Computed values

Within PBE0-D3(BJ), the gas-phase reaction NbCp(CO)4 → NbCp(CO)3 + CO (remark: not checked against measurements; a ground state's spin is unsure) is found to have a ΔH_298K of reaction of 204.3 kJ mol⁻¹ and an entropy change on reaction at a temperature of 298 K and a pressure of 1 bar of 207 J/(mol K).
the exchange reaction MoO2Br2(g) + Si2H6(g) → MoH(O)2Br(g) + SiH3SiH2Br(g) was studied in ωB97M-V//ωB97X-D3(BJ) (remark: not checked against measurements), where its 298 K reaction enthalpy equals 40.6 kJ mol⁻¹, its Gibbs free energy of reaction at 100 °C and 1 bar equals 31.2 kJ mol⁻¹, its Gibbs free energy of reaction at 200 °C and 1 bar equals 28.7 kJ mol⁻¹, its Gibbs free energy of reaction at 300 °C and 1 bar equals 26.2 kJ mol⁻¹ and its Gibbs free energy of reaction at 400 °C and 1 bar equals 23.6 kJ mol⁻¹.
the exchange reaction RuF5(g) + AlH(CH3)2(g) → RuHF4(g) + Al(CH3)2F(g) was studied in r²SCAN-D4//ωB97X-D3(BJ) (remark: not checked against measurements), where its 298 K reaction enthalpy equals -259.3 kJ mol⁻¹.
Within CCSD(T)//ωB97X-D3(BJ), the exchange reaction MoO2Cl2(g) + AlI3(g) → MoO2ClI(g) + AlClI2(g) (remark: not checked against measurements) is found to have a 298 K reaction enthalpy of -14.9 kJ mol⁻¹.
the gas-phase reaction Cu(hfac)2 → Cu(hfac) + hfac (hfac: hexafluoroacetylacetonate) was studied in r²SCAN-D4//PBE0-D3(BJ) (remark: not checked against measurements), where its ΔH_298K of reaction equals 347.7 kJ mol⁻¹.
Within RPBE//PBE0-D3(BJ), the gas-phase reaction AlBr3 → AlBr2 + Br (remark: not checked against measurements) is found to have a ΔH_298K of reaction of 363.3 kJ mol⁻¹.
the gas-phase reaction Ti(OtBu)4 + H2S → Ti(OtBu)3(SH) + tBuOH was studied in ωB97M-V//PBE0-D3(BJ) (remark: not checked against measurements), where its ΔH_298K for the reaction equals 38.5 kJ mol⁻¹, its ΔG (298 K, 1 bar) equals 26 kJ mol⁻¹, its ΔG (500 K, 1 bar) equals 15 kJ mol⁻¹ and its ΔG (700 K, 1 bar) equals 3 kJ mol⁻¹.
Within ωB97M-V//ωB97X-D3(BJ), the exchange reaction WF6(g) + AlH(CH3)2(g) → WHF5(g) + Al(CH3)2F(g) (remark: not checked against measurements) is found to have a 298 K reaction enthalpy of -26.3 kJ mol⁻¹, a Gibbs free energy of reaction at 100 °C and 1 bar of -40.9 kJ mol⁻¹, a Gibbs free energy of reaction at 200 °C and 1 bar of -44.3 kJ mol⁻¹, a Gibbs free energy of reaction at 300 °C and 1 bar of -47.5 kJ mol⁻¹ and a Gibbs free energy of reaction at 400 °C and 1 bar of -50.6 kJ mol⁻¹.
the gas-phase reaction AsH2(NHMe) → AsH3 + HN=CH2 was studied in ωB97M(2)//PBE0-D3(BJ) (remark: not checked against measurements), where its ΔH_298K for the reaction equals 74.9 kJ mol⁻¹.
Within ωB97M(2)//PBE0-D3(BJ), the gas-phase reaction MnCp2 + H2O → MnCp(OH) + CpH (remark: not checked against measurements; a ground state's spin is unsure) is found to have a ΔH_298K for the reaction of 39.8 kJ mol⁻¹.
the gas-phase reaction Si(NMe2)3(NiPr2) → SiH(NMe2)3 + iPrN=CMe2 was studied in ωB97M-V//PBE0-D3(BJ) (remark: not checked against measurements), where its ΔH_298K for the reaction equals 126.7 kJ mol⁻¹, its ΔG (298 K, 1 bar) equals 59 kJ mol⁻¹, its ΔG (500 K, 1 bar) equals 15 kJ mol⁻¹ and its ΔG (700 K, 1 bar) equals -29 kJ mol⁻¹.
Within r²SCAN-D4//PBE0-D3(BJ), the gas-phase reaction Ti(NMe2)4 + H2O → Ti(NMe2)3(OH) + HNMe2 (remark: not checked against measurements) is found to have a ΔH_298K for the reaction of -52.8 kJ mol⁻¹.
the gas-phase reaction Si(iBu)(OMe)3 → SiH(OMe)3 + Me2C=CH2 was studied in CCSD(T)//PBE0-D3(BJ) (remark: not checked against measurements), where its ΔH_298K for the reaction equals 114.9 kJ mol⁻¹.
the gas-phase reaction P(OMe)3 + NH3 → P(NH2)(OMe)2 + MeOH was studied in ωB97M-V//PBE0-D3(BJ) (remark: not checked against measurements), where its ΔH_298K for the reaction equals 36.6 kJ mol⁻¹, its ΔG (298 K, 1 bar) equals 32 kJ mol⁻¹, its ΔG (500 K, 1 bar) equals 28 kJ mol⁻¹ and its ΔG (700 K, 1 bar) equals 22 kJ mol⁻¹.
the gas-phase reaction GaMe2Cl + HF → GaMeFCl + CH4 was studied in PBE0-D3(BJ), where its ΔH_298K for the reaction equals -89.8 kJ mol⁻¹ and its reaction entropy at a temperature of 298 K and a pressure of 1 bar equals 2 J/(mol K).
Within r²SCAN-D4//PBE0-D3(BJ), the gas-phase reaction TeMe2 + NH3 → TeMe(NH2) + CH4 (remark: not checked against measurements) is found to have a ΔH_298K for the reaction of 8.1 kJ mol⁻¹.
Within ωB97M(2)//PBE0-D3(BJ), the gas-phase reaction AlH(N(CH3)2)2 → AlH(N(CH3)2)(CH3N) + CH3 (remark: not checked against measurements) is found to have a ΔH_298K of reaction of 369.4 kJ mol⁻¹.
the gas-phase protolysis TiI4 + HN(CH3)2 → Ti(N(CH3)2)I3 + HI was studied in CCSD(T)//ωB97X-D3(BJ) (remark: the same calculation in ωB97M-V missed its lab check on transition metals' reaction enthalpies), where its 298 K reaction enthalpy equals 18.2 kJ mol⁻¹.
Within ωB97M-V//PBE0-D3(BJ), the gas-phase reaction PtI2 → PtI + I (remark: not checked against measurements; spin-orbit coupling is treated only roughly; the program warned about an electronic state) is found to have a ΔH_298K of reaction of 206.2 kJ mol⁻¹.
Within rev-vdW-DF2//PBE0-D3(BJ), the gas-phase reaction Al(Me-amd)(CH3)2 → Al(Me-amd)(CH3) + CH3 (Me-amd: N,N'-dimethylacetamidinate) (remark: not checked against measurements) is found to have a ΔH_298K of reaction of 337.3 kJ mol⁻¹.
Within CCSD(T)//PBE0-D3(BJ), the gas-phase reaction TiCp(OMe)3 + H2 → TiH(OMe)3 + CpH (remark: not checked against measurements) is found to have a ΔH_298K for the reaction of 142.8 kJ mol⁻¹.
Within ωB97M(2)//PBE0-D3(BJ), the gas-phase reaction CH3CH(CH3)CH(CH3)CH3 → 2 CH3CHCH3 (remark: not checked against measurements) is found to have a ΔH_298K of reaction of 356.9 kJ mol⁻¹.
Within ωB97M-V//ωB97X-D3(BJ), the gas-phase reaction HfCpCl3 + B(OH)(OSiH3)2 → Hf(OB(OSiH3)2)Cl3 + CpH (second reactant: a molecular model of boron's hydroxyl; surface modeled: silica) (remark: not checked against measurements) is found to have a 298 K reaction enthalpy of 29.0 kJ mol⁻¹, a Gibbs free energy of reaction at 100 °C and 1 bar of 29.1 kJ mol⁻¹, a Gibbs free energy of reaction at 200 °C and 1 bar of 30.1 kJ mol⁻¹, a Gibbs free energy of reaction at 300 °C and 1 bar of 31.2 kJ mol⁻¹ and a Gibbs free energy of reaction at 400 °C and 1 bar of 32.5 kJ mol⁻¹.
Within PW6B95-D3(BJ)//ωB97X-D3(BJ), the gas-phase reaction SiCl3(CH2CH2CH3) + Si(NH2)4 → SiCl2(NH2)(CH2CH2CH3) + SiCl(NH2)3 (second reactant: a molecular model of an amino group; surface modeled: silicon nitride) (remark: not checked against measurements) is found to have a 298 K reaction enthalpy of -14.6 kJ mol⁻¹.